Computed values

r2SCAN predicts that a Zn atom (bonded to 4 O at 1.91 to 2.05 Å) in amorphous Ga-Zn oxide (Ga:Zn = 1:2) (defect-free, quenched sample 2) (remark: such values missed their lab check; a learned potential made the glass) has a QCC C_Q for Zn-67 of -23.0 MHz and an asymmetry ηQ of the quadrupole coupling tensor of 0.27.
r2SCAN gives Al solute at the Σ13(431)[1̄11] symmetric tilt grain boundary of fcc Cu (solute concentration per unit boundary area: 1.02 nm⁻²) (remark: this method missed its lab check) a segregation energy at the most stable site, relative to the most stable site in bulk Cu (negative = bound) of -0.17 eV.
r2SCAN on HSE06 geometries predicts that the (V_N + V_Al) complex in AlN (charge +3, spin 3/2, about Cs symmetry, nucleus: Al with 4 N at 1.89 to 1.90 Å, 2.84 Å from the atom with the most spin) (remark: a state with opposed spins is lower; the ground state is unsure; the isotropic part lacks core polarization) has an isotropic hyperfine parameter a for ²⁷Al of 2.77 MHz and a ²⁷Al dipolar hyperfine coupling b (A∥ = a_iso + 2b) of 0.18 MHz.
PBE0-D3(BJ) predicts that gaseous CH3NHCCH has a static dipole moment of 1.85 D, a HOMO energy of -6.25 eV, a computed HOMO–LUMO energy gap of 5.99 eV, a ZPE of 192.2 kJ mol⁻¹ and a molar entropy in the standard state at 298 K of 296 J/(mol K).
ωB97X-D3(BJ) gives gaseous GeCl(OH)3⁻ (doublet, anion of: chlorotrihydroxygermane) a max. bond angle O-Ge-O of 111 deg.
transition-state theory on r2SCAN+rVV10 predicts that the reaction MoO2Cl2 → MoO2Cl* + Cl* at a full inhibitor layer of butanethiol (bound by BuSH + OH* → C4H9S* + H2O; 5.2 per nm²), less one molecule per cell, on amorphous InGaZnO₄ with 6.9 OH/nm² (1.16 nm² supercell, gas pressure 10 Pa) (remark: not checked against measurements; from a constrained structure, not a true saddle; one patch of a glass that a learned potential made; the slab has a lower form; the top may be a constrained point on the way into the layer; with estimated vibrations) has a log10 of the first-order pre-exponential factor for reaction of the adsorbed species in s⁻¹ at 400 °C of 13.6 and a log10 of the forward rate constant from the adsorbed state (s⁻¹) at 400 °C of 12.4.
r2SCAN ΔSCF on r2SCAN+rVV10 geometries predicts that a Cl atom (in Cl3Hf; bonded to Hf; Cl-Hf 2.33 Å) of reacted HfCl4 (split into Cl3Hf (on Al and Ru) and Cl (on Al and Ru)) on clean RuAl(110) slab (surface concentration Γ = 1.00 nm⁻²) (remark: its lab check passed, but had no case like this; other products may be lower) has a Cl 2p3/2 core-electron binding energy (CEBE) from EF on a scale anchored to one measured line of 198.50 eV.
HSE06-D3(BJ)//r2SCAN+rVV10 predicts that the reaction Al(hfac)* + 2 F* → Al vacancy + AlF2(hfac)(g) at a top Al atom (originally bonded to 3 O and 3 F) on α-Al₂O₃(0001) slab with a fluorinated surface holding 15.3 F per nm² (surface unit cell of 1.37 nm²) (remark: not checked against measurements; a state may be metastable) has an energy required for desorption of the etch product of 2.07 eV.
r2SCAN+rVV10 predicts that a neutral Sn atom on Si's site in Cl/Si(001)-(2×1) (surface cell area 2.36 nm²) has an average Sn–host bond length in the topmost atomic layer of 2.59 Å, an average tin–host bond length (tin in the second atomic layer) of 2.56 Å, a mean length of the Sn atom's bonds to the host (in the third atomic layer (between the dimer rows)) of 2.55 Å, a mean length of the Sn atom's bonds to the host (in the third atomic layer (under a dimer row)) of 2.54 Å, a mean length of the Sn atom's bonds to the host (in the fourth atomic layer (between the dimer rows)) of 2.55 Å and a mean length of the Sn atom's bonds to the host (in the fourth atomic layer (under a dimer row)) of 2.52 Å.
r2SCAN+rVV10 gives the reaction Ru(EtCp)(dmpd) → C14H19Ru* + H* (by C-H scission; Ru(EtCp)(dmpd) = (2,4-dimethylpentadienyl)(ethylcyclopentadienyl)ruthenium) at a full inhibitor layer of 3-hexyne (bound by hexyne → C6H9* + ½ H2; 3.2 per nm²), less one molecule per cell, on bare Ru(0001) surface (1.57 nm² surface unit cell) (remark: an unconfirmed saddle) a TS bond length of the reacting C–H pair of 1.55 Å, a TS bond length of the reacting H–Ru pair of 1.66 Å and a TS bond length of the reacting C–Ru pair of 2.11 Å.
CCSD(T)//PBE0-D3(BJ) predicts that the gas-phase reaction Al(NMe2)3 + HF → AlF(NMe2)2 + HNMe2 (remark: not checked against measurements) has an enthalpy change of the reaction at 298 K of -101.3 kJ mol⁻¹.
transition-state theory on ωB97M-V//r2SCAN+rVV10 gives the reaction N-H* + HfCp2Cl2 → N-Hf(C5H5)2Cl* + HCl (HfCp2Cl2 = dichlorobis(cyclopentadienyl)hafnium) on a-Si₃N₄ with 4.3 NH₂/nm² and 4.3 NH/nm² (1.16 nm² supercell, gas pressure 10 Pa) (remark: r2SCAN+rVV10 missed its lab check on sticking probabilities; its edge-sharing tetrahedra may be unusually reactive; one patch of a glass that a learned potential made; the adsorbed and transition states count from slightly different forms of the surface; the adsorbed by-product has given its proton to another atom; the slab has a lower form) a log10(r_net / s⁻¹) per site at 150 °C, competing reactions neglected of -2.8, a log10(r_net / s⁻¹) per site at 250 °C, competing reactions neglected of -2.3, a log10(r_net / s⁻¹) per site at 350 °C, competing reactions neglected of -2.2 and a log10(r_net / s⁻¹) per site at 450 °C, competing reactions neglected of -2.2.
one-shot HSE06 on r2SCAN+rVV10 orbitals and geometries predicts that a vacuum-separated ZrO₂ (100) slab containing 8 cation planes and constructed from the tetragonal structure (space group P42/nmc) (indices for (a, b, c) = (3.6, 3.6, 5.2) Å, 5 H₂O(ads) per 37 Å² on each side) (remark: the same calculation in r2SCAN+rVV10 missed its lab check) has a surface energy per unit area (mean of both faces, relative to the crystal and free H2O at 0 K) of -0.56 J/m^2.
PBEsol ΔSCF on r2SCAN+rVV10 geometries gives a Cl atom (bonded to 3 Mo of the surface) of the adsorbed product of the step HfCl4 → HfCl3* + Cl* on pristine Mo(110) (surface concentration Γ = 0.89 nm⁻²) (remark: not checked against measurements; the product may have lower forms) a BE(Cl 2p3/2) + Φ(adsorbate-free surface) − BE(Cl 2p3/2, Cl bonded to Hf in HfCl₄ gas) of -1.94 eV.
scalar-relativistic LDA gives an isolated pair of neutral Fe and Ag atoms (lowest electronic state found, spin-unrestricted) (remark: unlike r2SCAN's) a 2M_S at R = 1.5 Å of 3, a 2M_S at R = 1.6 Å of 3 and a 2M_S at R = 1.8 Å of 3.
r2SCAN ΔSCF on HSE06 geometries gives a Zn atom (bonded to 3 O at 1.86 to 1.92 Å; 1.8 Å from the defect's centre; at the interface) at an O vacancy with added 2 H (charge +4; 0.3 Å into the amorphous InGaZn4O7 from the interface) in a stack of a-Al₂O₃/a-InGaZn₄O₇ stack (remark: atoms' shifts narrowly missed their lab check; one small model of the interface; includes a wider rearrangement of the stack; atoms move off their sites; the passivant doesn't stay bonded at the defect) a Zn 2p chemical shift from the average binding energy in the bulk-like region of the amorphous InGaZn₄O₇ in the absence of the defect of 1.82 eV.
unimolecular rate theory on ωB97M-V//PBE0-D3(BJ) predicts that gaseous HBr (N₂ bath gas at 100 Pa, reactant at 10 Pa) (remark: this method missed its lab check on main-group rates) has a log₁₀ k_uni,tot (s⁻¹), upper bound for one-step decomposition at T = 100 °C of -42.2, a log₁₀ k_uni,tot (s⁻¹), upper bound for one-step decomposition at T = 200 °C of -31.9, a log₁₀ k_uni,tot (s⁻¹), upper bound for one-step decomposition at T = 300 °C of -25.1 and a log₁₀ k_uni,tot (s⁻¹), upper bound for one-step decomposition at T = 400 °C of -20.4.
CCSD(T)//ωB97X-D3(BJ) predicts that the gas-phase dissociative electron attachment e⁻ + AlCl(OtBu) → Al(OtBu) + Cl⁻ (remark: not checked against measurements) has a thermochemical threshold Eth(0 K) of -0.58 eV.
PBEsol on HSE06 geometries predicts that the (V_Si + V_C) complex in 3C-SiC (3C polytype, charge 0, spin 1, about C3v symmetry, nucleus: Si with 4 C at 1.88 to 1.89 Å, 4.67 Å from the atom with the most spin, mean of 6 alike) (remark: the isotropic part lacks core polarization) has an isotropic hyperfine constant a(²⁹Si) of -2.10 MHz and an axial component b of the ²⁹Si hyperfine tensor (A∥ = a + 2b) of -0.49 MHz.
CCSD(T)//ωB97X-D3(BJ) predicts that the ionizing collision of an electron with a free SFBr molecule producing SBr + F⁺ + 2e (remark: not checked against measurements) has a thermochemical threshold Eth(0 K) of 20.72 eV.
LDA gives wurtzite-type AlN with gadolinium substituted on 8.33% of the cation sites ((0001)-oriented film at +3% epitaxial strain, biaxial, one Al₄₄Gd₄N₄₈ special quasirandom structure, uniform switching through the hexagonal layered (h-BN-type) phase) (remark: the same calculation in r2SCAN+rVV10 missed its lab check; real films switch at far lower fields) a forward intrinsic coercive field (maximum-slope estimate from the switching path) of 20.8 MV/cm and an intrinsic coercive field from the maximum slope of the switching path, backward of 20.6 MV/cm.
HSE06 ΔSCF predicts that a Si atom (bonded to 4 O at 1.60 to 1.67 Å; 4.2 Å from the defect's centre; 1.1 Å into the amorphous SiO2 from the interface) at an O vacancy with added N (charge +4; spin moment 1 μB; 0.4 Å into the amorphous SiO2 from the interface) in a stack of a-SiO₂/a-InGaZnO₄ stack (remark: atoms' shifts narrowly missed their lab check; one small model of the interface; the mean of any spin-split line; includes a wider rearrangement of the stack; atoms move off their sites; the passivant doesn't stay bonded at the defect; the frozen core made Si's shifts 12% too large in test molecules) has a Si 2p BE shift vs. the same atom without the defect of 1.80 eV.
DD-PBE0 gives one Cl atom replacing one O atom in amorphous In-Ga-Zn oxide (In:Ga:Zn atomic ratio 1:1:2) (remark: a learned potential made the glass; not checked against measurements; the sites that gave a value needn't be typical) a site-to-site spread (1σ) in the reaction energy of filling V_O from ½Cl₂ (empty q = 0, filled q = +1, EF at the CBM) of 0.25 eV.
ωB97M-V//ωB97X-D3(BJ) gives the gas-phase dissociative ionization e⁻ + CoCp(NH3) → Co(NH3) + Cp⁺ + 2 e⁻ (remark: not checked against measurements; a ground state's spin is unsure) a thermochemical threshold Eth(0 K) of 11.81 eV.
harmonic transition-state theory on rev-vdW-DF2 predicts that SiBr₂I* → SiBrI* + Br* on the Si-terminated NbSi₂(101̄2) surface (remark: this method missed its lab check on barriers) has a log10 of the forward rate constant in s⁻¹ at 200 °C of 9.8, a log10 of the forward rate constant in s⁻¹ at 300 °C of 10.3, a log10 of the forward rate constant in s⁻¹ at 400 °C of 10.6 and a log10(k_rev/s⁻¹) at 300 °C, per site at unit coverages of 6.6.
r2SCAN predicts that Pca21-phase HfO₂ doped with 12.5% Y and 6.25% Si (cation-site basis) and containing 3.12% compensating O vacancies (O-site basis) (zero pressure, one Hf₂₆Y₄Si₂O₆₂ SQS) (remark: not checked against measurements; the polar phase is strongly distorted) has an average ion-clamped dielectric constant ε∞ of 4.41.
r2SCAN+rVV10 gives the ligand transfer F* + Zn(C2H5)2 → C2H5* + ZnF(C2H5), which hands C2H5 to a top Hf atom (originally bonded to 5 F and 3 O) on fluorine-terminated m-HfO₂(1̄11) with a F surface density of 18.3 nm⁻² (surface unit cell of 1.31 nm²) (remark: the starting site has a lower form; the surface is metastable, as it has a lower form) a QTAIM charge of the reacting F atom in the transition state of -0.74 e, a QTAIM charge of the reacting Zn atom in the transition state of 0.90 e and a QTAIM charge of the reacting C atom in the transition state of -0.54 e.
HSE06 (partly with r2SCAN force constants) + T-matrix and Boltzmann transport gives the point defect Co_Si in Si (charge state q = 0, spin S = 1/2) (remark: the same calculation in r2SCAN missed its lab check; leaves out scattering by the defect's spin or reorientation; rough, as its electronic state depends on the k-points) a defect concentration nd that lowers κL by 10% at room temperature of 8.9e+17 cm^-3 and a defect concentration nd that lowers κL by 50% at room temperature of 2.3e+19 cm^-3.
ωB97M-V//ωB97X-D3(BJ) gives the bimolecular gas-phase exchange GeCl₄ + AlH₃ → GeHCl₃ + AlH₂Cl (remark: not checked against measurements) a ΔH of reaction at 298 K of -104.2 kJ mol⁻¹, a reaction free energy ΔG at 100 °C and 1 bar of -114.4 kJ mol⁻¹, a reaction free energy ΔG at 200 °C and 1 bar of -117.2 kJ mol⁻¹, a reaction free energy ΔG at 300 °C and 1 bar of -119.9 kJ mol⁻¹ and a reaction free energy ΔG at 400 °C and 1 bar of -122.7 kJ mol⁻¹.
B2GP-PLYP-D3(BJ)//ωB97X-D3(BJ) gives the electron-attachment-induced cleavage of vapor-phase BH₃(AsH₃) into neutral BH₂(AsH₃) and the atomic hydrogen anion (remark: not checked against measurements) a thermochemical threshold Eth(0 K) of 3.48 eV.
r2SCAN+rVV10 gives the reaction Si-C + NH3 → Si-NH2 + H-C of one molecule with one Si-C bond in amorphous SiOCN with 11% H (modelled as Si40O40N18C10H14) (at one 1.88 Å bond picked as typical, with the attacked Si bonded to 2 O, 1 N and 1 C, and the leaving C to 2 H and 2 Si at angles of 106°, 106° and 129° to the bond) (remark: barely checked against measurements; the glass is a bond-switching model; probably about 0.2 eV too low, to judge by coupled cluster on molecules) a transition-state energy relative to the gas-phase molecule and pristine glass of 2.11 eV and an Ea (from the molecule's lowest state next to the bond) of 2.16 eV.
r2SCAN+rVV10 on rescaled PBEsol geometries gives the (1 1 0) Ta surface (No. 229) (no reconstruction) (remark: not checked against measurements) a surface energy per unit area of 2.81 J/m^2. In experiments on Ta (bcc, Im-3m), the mean surface energy is 2.8 J/m².